Calculated properties

formula & functional & remark & adsorption energy relative to the free atom (negative = bound) [eV] \\
\hline
single Zr atom adsorbed on Au(100) & RPBE & the same calculation in r2SCAN+rVV10 missed its lab check on metal adatoms; the adatom is metastable, as it's lower once it enters or rearranges the surface & -5.193 \\